Relaxed structures from a DFT study of B on Si's site at the Si core of the Frank partial of vacancy type in SiC (P63mc)

They can include metastable forms and reference structures, such as a clean host or a free molecule. Learned potentials proposed many of the starting structures, and made any amorphous part.

The defect in the dipole's cell (BC360Si359, charge -1), relaxed in r2SCAN:
720
Lattice="15.9459 -19.0004 0.0069 16.0182 19.0004 0.1043 0 0 12.3107" pbc="T T T"
C 15.935 -9.075 0.031
Si 19.475 -8.432 0.049
C 21.253 -8.996 0.052
C 14.198 -6.489 0.051
C 19.484 -6.545 0.073
Si 15.986 -5.929 0.069
Si 21.242 -5.857 0.077
C 16.035 -4.059 0.106
C 21.262 -3.995 0.097
C 10.711 -3.708 0.068
Si 17.803 -3.436 0.112
Si 12.553 -3.336 0.104
Si 23.008 -3.287 0.079
C 23.239 -1.4 0.136
C 8.989 2.863 0.12
Si 21.252 3.985 0.149
C 10.688 5.605 0.117
Si 7.116 5.747 0.066
C 21.276 5.849 0.107
C 16.01 5.931 0.124
Si 12.457 6.377 0.12
Si 17.771 6.571 0.116
C 7.126 7.654 0.065
C 12.467 8.255 0.097
C 17.767 8.464 0.091
Si 10.658 8.687 0.087
Si 15.99 9.08 0.091
C 10.661 10.567 0.067
C 17.882 -1.564 0.153
C 12.695 -1.511 0.188
Si 10.985 -0.871 0.237
Si 16.143 -0.935 0.163
Si 21.423 -0.915 0.178
C 16.13 0.93 0.195
Si 14.395 1.55 0.209
Si 19.553 1.547 0.225
C 14.295 3.41 0.164
C 19.494 3.421 0.158
Si 10.735 3.746 0.155
Si 16.035 4.056 0.154
C 11.046 0.918 0.295
C 21.286 0.918 0.309
Si 9.225 1.023 0.398
Si 6.353 0.231 1.222
C 4.49 -0.357 1.343
C 25.194 0.321 1.34
C 7.999 -3.317 1.406
C 2.626 -2.901 1.442
Si 4.454 -2.306 1.416
Si 0.78 0.322 1.423
C 16.778 -16.755 1.468
C 18.615 -14.201 1.519
C 13.224 -14.048 1.499
Si 15.023 -13.495 1.512
Si 20.403 -13.518 1.547
C 15.038 -11.574 1.542
C 9.729 -11.103 1.518
Si 13.282 -10.826 1.536
C 7.945 -8.388 1.501
Si 11.514 -8.149 1.538
C 6.165 -5.674 1.476
Si 7.97 -5.224 1.462
B 24.25 -1.125 1.506
C 30.887 -0.308 1.535
Si 27.127 0.486 1.475
C 6.347 2.285 1.479
Si 2.659 2.876 1.468
C 20.4 -11.589 1.574
Si 18.606 -10.996 1.561
C 18.598 -9.096 1.581
C 13.265 -8.932 1.555
C 23.924 -8.746 1.601
Si 16.831 -8.456 1.577
Si 22.119 -8.3 1.596
C 16.847 -6.567 1.605
C 22.12 -6.435 1.611
C 11.521 -6.266 1.557
Si 18.615 -5.934 1.615
Si 13.342 -5.832 1.592
Si 23.868 -5.694 1.601
C 18.652 -4.063 1.643
C 13.401 -3.983 1.639
C 23.847 -3.888 1.599
Si 20.407 -3.399 1.643
Si 9.819 -3.011 1.61
C 29.104 -2.931 1.565
Si 25.407 -2.822 1.586
C 27.344 2.496 1.56
Si 29.168 3.009 1.573
Si 8.038 3.307 1.632
Si 23.879 3.78 1.582
C 8.028 5.217 1.618
C 23.932 5.636 1.589
Si 25.75 5.994 1.601
Si 9.776 6.099 1.647
Si 20.416 6.506 1.644
C 9.796 7.982 1.628
Si 7.981 8.378 1.606
C 15.121 8.425 1.635
C 20.417 8.39 1.622
Si 23.994 8.719 1.608
Si 13.326 8.947 1.631
Si 18.655 9.077 1.625
C 13.315 10.846 1.608
C 18.64 10.976 1.606
Si 11.505 11.312 1.602
Si 22.202 11.414 1.602
Si 16.856 11.635 1.603
C 11.491 13.227 1.588
C 16.84 13.556 1.582
Si 13.21 14.096 1.58
Si 18.636 14.174 1.575
Si 14.962 16.754 1.553
Si 15.188 -3.418 1.65
C 15.283 -1.553 1.699
C 20.502 -1.541 1.685
Si 13.556 -0.916 1.725
Si 18.749 -0.937 1.695
Si 16.967 1.561 1.733
C 11.681 3.321 1.706
C 16.897 3.439 1.697
C 22.09 3.36 1.692
Si 13.412 3.99 1.698
Si 18.645 4.053 1.692
C 13.371 5.842 1.664
C 18.641 5.931 1.659
Si 15.125 6.538 1.659
C 9.953 -1.18 1.805
C 13.572 0.927 1.758
C 18.702 0.928 1.753
Si 11.832 1.506 1.809
Si 22.182 1.51 1.883
C 8.766 -0.069 2.046
C 7.282 -0.558 2.61
Si 24.458 1.203 2.793
Si 7.18 -2.509 2.899
Si 3.561 0.305 2.916
C 14.033 -16.696 3.002
Si 15.864 -16.101 3.011
C 15.909 -14.175 3.046
Si 12.374 -13.306 3.043
Si 8.847 -7.851 3.04
C 8.833 -5.95 3.018
Si 5.312 -4.947 3.007
C 5.345 -3.003 2.966
C 23.22 -1.393 3.021
C 1.714 -0.325 2.952
C 28.052 -0.278 3.038
C 3.583 2.237 2.998
Si 5.401 2.908 3.026
Si 17.708 -13.557 3.061
C 17.715 -11.638 3.093
C 12.38 -11.388 3.07
Si 15.94 -10.971 3.086
Si 21.264 -10.883 3.121
Si 10.635 -10.573 3.06
C 15.935 -9.075 3.108
C 21.252 -8.996 3.129
C 10.6 -8.679 3.071
Si 14.179 -8.367 3.101
Si 19.475 -8.432 3.126
Si 24.797 -8.032 3.14
C 14.198 -6.489 3.128
C 19.484 -6.545 3.15
C 24.798 -6.165 3.138
Si 15.985 -5.929 3.146
Si 10.663 -5.572 3.095
Si 26.505 -5.229 3.12
C 10.711 -3.708 3.145
Si 23.005 -3.282 3.115
C 26.463 -3.297 3.103
Si 28.138 -2.328 3.095
Si 29.945 0.35 3.069
C 24.691 3.054 3.09
Si 26.527 3.303 3.108
C 5.381 4.871 3.079
C 26.595 5.236 3.135
Si 7.116 5.747 3.144
Si 23.075 6.322 3.138
C 7.126 7.654 3.142
C 23.076 8.201 3.145
C 10.661 10.567 3.141
C 21.304 10.846 3.143
C 15.972 10.983 3.147
Si 14.171 11.558 3.142
Si 19.537 11.586 3.141
C 14.145 13.497 3.121
C 19.528 13.507 3.119
Si 15.924 14.189 3.117
C 15.9 16.117 3.094
Si 17.722 16.75 3.083
Si 21.242 -5.856 3.151
C 16.035 -4.059 3.183
C 21.261 -3.994 3.172
Si 17.802 -3.436 3.188
Si 12.553 -3.336 3.182
C 17.881 -1.564 3.228
Si 16.143 -0.935 3.24
Si 21.413 -0.915 3.21
C 8.989 2.863 3.197
C 14.295 3.41 3.241
C 19.493 3.421 3.236
Si 10.735 3.746 3.233
Si 21.251 3.986 3.225
Si 16.035 4.056 3.232
C 10.688 5.605 3.194
C 16.01 5.931 3.202
C 21.275 5.85 3.185
Si 12.457 6.377 3.197
Si 17.771 6.571 3.194
C 12.467 8.255 3.175
C 17.767 8.464 3.169
Si 10.658 8.687 3.164
Si 21.321 8.954 3.156
Si 15.99 9.08 3.169
C 12.695 -1.511 3.266
Si 10.985 -0.871 3.315
C 16.13 0.93 3.272
Si 14.395 1.55 3.286
Si 19.55 1.547 3.301
C 11.046 0.918 3.373
C 21.283 0.916 3.382
Si 9.225 1.023 3.476
Si 6.353 0.231 4.3
C 4.49 -0.357 4.421
C 25.258 0.457 4.421
C 16.778 -16.754 4.544
Si 7.971 -5.224 4.539
C 8 -3.317 4.483
C 2.626 -2.901 4.52
Si 4.454 -2.306 4.494
Si 0.781 0.322 4.5
Si 2.659 2.877 4.545
C 18.615 -14.201 4.596
C 13.23 -14.04 4.577
Si 15.027 -13.49 4.589
Si 20.404 -13.518 4.625
C 15.04 -11.571 4.62
C 9.729 -11.102 4.595
Si 18.607 -10.996 4.639
Si 13.283 -10.825 4.613
C 13.265 -8.932 4.632
C 7.944 -8.388 4.579
Si 11.514 -8.148 4.616
C 11.521 -6.265 4.634
C 6.165 -5.674 4.553
C 29.103 -2.932 4.639
Si 24.227 -1.103 4.573
C 30.887 -0.307 4.612
Si 27.175 0.524 4.551
C 6.347 2.285 4.556
C 27.363 2.516 4.639
Si 23.88 3.782 4.646
Si 14.963 16.754 4.629
C 20.4 -11.589 4.651
C 18.598 -9.096 4.658
C 23.924 -8.746 4.678
Si 16.831 -8.456 4.654
Si 22.119 -8.301 4.673
C 16.846 -6.567 4.682
C 22.118 -6.436 4.688
Si 18.615 -5.934 4.691
Si 13.342 -5.832 4.669
Si 23.864 -5.698 4.674
C 18.652 -4.062 4.721
C 13.401 -3.983 4.717
C 23.841 -3.881 4.67
Si 15.188 -3.418 4.728
Si 20.408 -3.4 4.715
Si 9.819 -3.011 4.688
Si 25.494 -2.964 4.665
Si 29.18 3.022 4.65
Si 8.038 3.307 4.71
C 8.028 5.217 4.696
C 23.932 5.637 4.663
C 13.371 5.842 4.741
C 18.641 5.932 4.737
Si 25.751 5.995 4.677
Si 9.776 6.099 4.724
Si 15.125 6.538 4.737
Si 20.416 6.506 4.721
C 9.796 7.983 4.706
Si 7.981 8.378 4.683
C 15.121 8.425 4.712
C 20.417 8.391 4.699
Si 23.994 8.72 4.685
Si 13.326 8.947 4.709
Si 18.655 9.077 4.703
C 13.315 10.847 4.685
C 18.64 10.977 4.684
Si 11.505 11.313 4.674
Si 22.202 11.415 4.679
Si 16.856 11.634 4.681
C 11.487 13.23 4.656
C 16.839 13.556 4.659
Si 13.21 14.094 4.655
Si 18.636 14.174 4.653
C 15.283 -1.553 4.776
C 20.512 -1.54 4.751
Si 13.557 -0.915 4.803
Si 18.751 -0.938 4.767
C 13.571 0.927 4.835
C 18.701 0.927 4.829
Si 16.966 1.561 4.81
C 11.68 3.321 4.784
C 16.897 3.439 4.775
C 22.091 3.358 4.77
Si 13.412 3.99 4.775
Si 18.644 4.054 4.769
C 9.953 -1.18 4.883
Si 11.832 1.506 4.886
Si 22.172 1.51 4.959
C 8.766 -0.069 5.124
C 7.282 -0.558 5.687
Si 24.479 1.266 5.902
C 5.345 -3.003 6.044
Si 7.18 -2.509 5.977
C 1.715 -0.325 6.029
Si 3.562 0.305 5.993
C 14.038 -16.693 6.08
Si 15.868 -16.1 6.089
C 15.911 -14.173 6.123
Si 17.71 -13.556 6.139
Si 12.379 -13.3 6.12
C 12.382 -11.385 6.148
Si 10.635 -10.572 6.137
C 10.6 -8.678 6.148
Si 8.847 -7.851 6.117
C 8.833 -5.949 6.096
Si 5.312 -4.947 6.084
C 28.057 -0.271 6.116
Si 29.953 0.353 6.148
C 3.583 2.237 6.076
Si 5.401 2.908 6.104
C 17.716 -11.637 6.17
Si 15.941 -10.97 6.164
Si 21.264 -10.883 6.199
C 15.936 -9.074 6.186
C 21.252 -8.996 6.207
Si 14.179 -8.367 6.178
Si 19.474 -8.433 6.204
Si 24.796 -8.033 6.217
C 14.198 -6.488 6.206
C 19.482 -6.546 6.228
C 24.797 -6.164 6.214
Si 15.985 -5.929 6.224
Si 21.238 -5.861 6.229
Si 10.663 -5.572 6.173
Si 26.517 -5.258 6.209
C 10.712 -3.708 6.223
Si 22.995 -3.309 6.208
C 26.491 -3.333 6.204
Si 28.153 -2.333 6.176
C 23.16 -1.415 6.178
C 24.698 3.088 6.172
Si 26.54 3.319 6.187
C 5.381 4.871 6.157
C 26.6 5.245 6.212
Si 7.116 5.747 6.221
Si 23.076 6.322 6.215
C 7.126 7.654 6.22
C 23.077 8.201 6.223
C 17.767 8.464 6.247
Si 10.658 8.687 6.241
Si 21.321 8.954 6.234
Si 15.99 9.08 6.246
C 10.662 10.569 6.218
C 21.304 10.846 6.221
C 15.972 10.983 6.224
Si 14.171 11.556 6.219
Si 19.537 11.586 6.219
C 14.143 13.496 6.198
C 19.527 13.507 6.196
Si 15.924 14.189 6.194
C 15.9 16.117 6.171
Si 17.723 16.75 6.16
C 16.035 -4.059 6.261
C 21.256 -3.998 6.25
Si 17.803 -3.436 6.265
Si 12.553 -3.336 6.26
C 17.884 -1.563 6.304
C 12.696 -1.511 6.344
Si 16.144 -0.935 6.316
Si 21.367 -0.914 6.303
C 16.13 0.93 6.349
C 8.989 2.863 6.275
C 14.295 3.41 6.319
C 19.493 3.422 6.313
Si 10.735 3.746 6.31
Si 21.252 3.986 6.303
Si 16.035 4.056 6.309
C 10.688 5.605 6.272
C 21.276 5.85 6.263
C 16.01 5.931 6.279
Si 12.457 6.377 6.275
Si 17.771 6.571 6.272
C 12.467 8.256 6.252
Si 10.985 -0.871 6.393
Si 14.395 1.55 6.364
Si 19.545 1.549 6.379
C 11.046 0.918 6.451
C 21.278 0.916 6.46
Si 9.225 1.023 6.554
Si 6.353 0.232 7.378
C 4.49 -0.357 7.499
C 25.258 0.462 7.502
C 16.779 -16.753 7.623
C 6.165 -5.674 7.631
Si 7.97 -5.224 7.617
C 8 -3.317 7.561
C 2.625 -2.901 7.598
Si 4.454 -2.306 7.572
Si 0.783 0.323 7.578
Si 27.181 0.528 7.633
C 6.347 2.285 7.634
Si 2.66 2.877 7.623
C 18.615 -14.201 7.674
C 13.231 -14.038 7.654
Si 15.028 -13.489 7.667
Si 20.404 -13.518 7.702
C 15.041 -11.57 7.697
C 20.4 -11.589 7.729
C 9.73 -11.1 7.673
Si 18.607 -10.996 7.717
Si 13.284 -10.824 7.691
C 18.598 -9.097 7.736
C 13.266 -8.93 7.71
Si 16.831 -8.456 7.732
C 7.944 -8.388 7.656
Si 11.514 -8.148 7.694
C 11.521 -6.265 7.712
Si 13.342 -5.832 7.747
Si 25.496 -2.971 7.747
C 29.108 -2.933 7.72
Si 24.227 -1.101 7.695
C 30.89 -0.307 7.69
C 27.364 2.52 7.717
Si 29.183 3.024 7.729
Si 23.879 3.792 7.732
C 23.933 5.643 7.744
C 11.493 13.218 7.743
C 16.839 13.556 7.737
Si 13.213 14.091 7.735
Si 18.636 14.174 7.73
Si 14.967 16.755 7.708
C 23.924 -8.746 7.756
Si 22.118 -8.303 7.751
C 16.846 -6.567 7.76
C 22.118 -6.436 7.766
Si 18.613 -5.935 7.77
Si 23.865 -5.703 7.756
C 18.65 -4.063 7.799
C 13.402 -3.983 7.794
C 23.843 -3.885 7.753
Si 15.189 -3.417 7.806
Si 20.404 -3.402 7.798
Si 9.819 -3.011 7.765
C 20.498 -1.543 7.841
Si 8.038 3.307 7.788
C 22.093 3.358 7.847
Si 18.644 4.054 7.848
C 8.028 5.218 7.773
C 13.371 5.842 7.819
C 18.641 5.932 7.814
Si 25.753 5.999 7.756
Si 9.777 6.099 7.802
Si 15.126 6.537 7.814
Si 20.416 6.506 7.799
C 9.797 7.983 7.784
Si 7.981 8.377 7.761
C 15.122 8.424 7.79
C 20.417 8.39 7.777
Si 23.994 8.72 7.764
Si 13.327 8.945 7.787
Si 18.655 9.077 7.781
C 13.317 10.843 7.763
C 18.64 10.976 7.761
Si 11.507 11.305 7.757
Si 22.202 11.415 7.757
Si 16.855 11.634 7.759
C 15.287 -1.553 7.855
Si 13.558 -0.916 7.881
Si 18.742 -0.937 7.851
C 13.572 0.927 7.913
C 18.699 0.928 7.908
Si 16.964 1.561 7.888
C 11.681 3.321 7.862
C 16.897 3.439 7.852
Si 13.412 3.99 7.853
C 9.953 -1.18 7.96
Si 11.832 1.506 7.964
Si 22.171 1.51 8.039
C 8.766 -0.069 8.201
C 7.282 -0.558 8.765
Si 24.481 1.266 8.998
C 5.345 -3.003 9.122
Si 7.18 -2.509 9.055
C 1.715 -0.325 9.108
Si 3.562 0.305 9.072
C 14.038 -16.693 9.158
Si 15.868 -16.099 9.168
C 15.911 -14.173 9.201
Si 17.71 -13.556 9.217
Si 12.379 -13.3 9.199
C 17.716 -11.637 9.248
C 12.382 -11.385 9.225
Si 15.941 -10.97 9.242
Si 10.635 -10.572 9.216
C 10.6 -8.678 9.226
Si 8.847 -7.851 9.195
C 8.833 -5.95 9.174
Si 5.312 -4.947 9.162
C 28.059 -0.271 9.194
Si 29.954 0.353 9.227
C 3.583 2.237 9.154
Si 5.401 2.908 9.181
C 5.381 4.871 9.235
Si 17.723 16.75 9.239
Si 21.264 -10.884 9.277
C 15.936 -9.074 9.264
C 21.252 -8.996 9.285
Si 14.179 -8.367 9.257
Si 19.474 -8.433 9.282
Si 24.796 -8.034 9.297
C 14.198 -6.488 9.284
C 19.482 -6.546 9.306
C 24.797 -6.165 9.295
Si 15.986 -5.929 9.302
Si 21.239 -5.862 9.309
Si 10.663 -5.572 9.251
Si 26.518 -5.259 9.291
C 16.036 -4.059 9.339
C 21.256 -3.998 9.329
C 10.712 -3.708 9.301
Si 17.804 -3.436 9.346
Si 12.553 -3.336 9.338
Si 22.996 -3.309 9.298
C 26.493 -3.334 9.281
Si 28.154 -2.333 9.255
C 23.162 -1.415 9.281
C 24.698 3.088 9.251
Si 26.541 3.319 9.267
C 26.6 5.245 9.29
C 10.688 5.605 9.35
Si 7.116 5.747 9.299
C 21.276 5.849 9.34
Si 23.076 6.322 9.297
Si 17.771 6.571 9.35
C 7.127 7.654 9.298
C 23.077 8.2 9.302
C 12.467 8.255 9.33
C 17.767 8.464 9.324
Si 10.659 8.687 9.321
Si 21.322 8.954 9.312
Si 15.99 9.08 9.324
C 10.662 10.568 9.3
C 21.304 10.846 9.299
C 15.972 10.983 9.302
Si 14.171 11.556 9.298
Si 19.537 11.586 9.296
C 14.144 13.496 9.278
C 19.527 13.507 9.274
Si 15.924 14.189 9.273
C 15.9 16.117 9.251
C 17.887 -1.563 9.39
C 12.696 -1.511 9.421
Si 16.145 -0.935 9.398
Si 21.369 -0.913 9.39
C 16.131 0.93 9.429
Si 14.395 1.55 9.442
C 8.989 2.863 9.353
C 14.295 3.41 9.397
C 19.493 3.422 9.391
Si 10.735 3.746 9.388
Si 21.252 3.985 9.383
Si 16.035 4.056 9.388
C 16.01 5.931 9.358
Si 12.457 6.377 9.353
Si 10.985 -0.871 9.47
C 11.046 0.918 9.528
C 21.276 0.916 9.537
Si 19.544 1.549 9.457
Si 9.225 1.023 9.631
Si 6.353 0.231 10.456
C 8 -3.317 10.639
Si 4.454 -2.306 10.649
C 4.49 -0.357 10.577
C 25.262 0.456 10.579
C 16.778 -16.754 10.701
C 13.23 -14.039 10.732
Si 15.027 -13.49 10.745
C 7.944 -8.388 10.734
C 6.165 -5.674 10.709
Si 7.97 -5.224 10.695
C 2.626 -2.901 10.676
Si 0.781 0.322 10.657
Si 27.178 0.524 10.713
C 6.347 2.285 10.712
Si 2.659 2.877 10.701
C 18.615 -14.201 10.752
Si 20.404 -13.518 10.78
C 15.04 -11.571 10.775
C 20.4 -11.589 10.807
C 9.729 -11.102 10.751
Si 18.607 -10.996 10.795
Si 13.284 -10.825 10.769
C 18.598 -9.097 10.814
C 13.265 -8.931 10.788
C 23.924 -8.746 10.834
Si 16.831 -8.456 10.811
Si 22.119 -8.302 10.83
Si 11.514 -8.148 10.772
C 16.847 -6.567 10.838
C 22.118 -6.436 10.844
C 11.521 -6.265 10.79
Si 18.615 -5.934 10.849
Si 13.342 -5.832 10.825
Si 23.864 -5.699 10.838
C 23.843 -3.883 10.836
Si 9.819 -3.011 10.843
Si 25.497 -2.965 10.826
C 29.104 -2.933 10.8
Si 24.229 -1.104 10.814
C 30.887 -0.307 10.769
C 27.363 2.517 10.794
Si 29.181 3.022 10.807
Si 23.879 3.781 10.818
C 23.933 5.636 10.824
Si 25.751 5.996 10.835
Si 7.981 8.377 10.839
Si 23.994 8.72 10.842
C 13.315 10.846 10.841
C 18.64 10.976 10.839
Si 11.505 11.312 10.839
Si 22.202 11.414 10.835
Si 16.856 11.634 10.837
C 11.487 13.229 10.831
C 16.839 13.556 10.815
Si 13.21 14.094 10.815
Si 18.636 14.174 10.808
Si 14.963 16.754 10.787
C 18.654 -4.062 10.877
C 13.402 -3.983 10.872
Si 15.188 -3.418 10.884
Si 20.41 -3.4 10.881
C 15.284 -1.553 10.933
C 20.521 -1.541 10.933
Si 18.756 -0.938 10.936
Si 8.038 3.307 10.865
C 11.681 3.321 10.939
C 16.898 3.438 10.93
C 22.092 3.355 10.924
Si 13.412 3.99 10.931
Si 18.645 4.053 10.926
C 8.028 5.217 10.851
C 13.371 5.842 10.897
C 18.641 5.931 10.892
Si 9.776 6.099 10.88
Si 15.125 6.538 10.892
Si 20.416 6.506 10.877
C 9.797 7.982 10.862
C 15.121 8.425 10.868
C 20.417 8.39 10.855
Si 13.326 8.946 10.865
Si 18.655 9.077 10.859
C 9.953 -1.18 11.038
Si 13.557 -0.916 10.958
C 13.572 0.927 10.991
C 18.703 0.927 10.988
Si 11.832 1.506 11.042
Si 16.967 1.56 10.967
Si 22.177 1.505 11.115
C 8.766 -0.069 11.279
C 7.282 -0.558 11.843
Si 7.18 -2.51 12.132
Si 3.561 0.305 12.149
Si 24.475 1.22 12.095
C 14.034 -16.696 12.236
Si 15.865 -16.101 12.246
Si 5.312 -4.947 12.24
C 5.345 -3.003 12.199
C 1.714 -0.325 12.185
C 3.583 2.237 12.231
C 15.909 -14.175 12.279
Si 17.708 -13.557 12.295
Si 12.375 -13.306 12.276
C 17.715 -11.638 12.326
C 12.38 -11.388 12.303
Si 15.94 -10.971 12.32
Si 10.635 -10.573 12.293
C 10.6 -8.679 12.304
Si 14.179 -8.367 12.334
Si 8.847 -7.851 12.273
C 8.833 -5.95 12.251
Si 10.663 -5.572 12.328
Si 28.139 -2.33 12.334
C 28.054 -0.276 12.272
Si 29.946 0.351 12.306
Si 5.401 2.908 12.259
C 24.691 3.062 12.335
Si 26.531 3.306 12.346
C 5.381 4.871 12.312
C 15.9 16.117 12.328
Si 17.722 16.75 12.316
Si 21.264 -10.883 12.355
Si 24.797 -8.032 12.375
C 24.798 -6.165 12.373
Si 26.506 -5.23 12.38
C 26.467 -3.301 12.38
C 26.595 5.237 12.368
Si 23.076 6.321 12.374
C 23.077 8.2 12.379
Si 21.322 8.953 12.389
C 21.304 10.846 12.376
C 15.972 10.983 12.38
Si 14.171 11.558 12.376
Si 19.537 11.586 12.374
C 14.145 13.497 12.356
C 19.528 13.507 12.352
Si 15.924 14.189 12.35
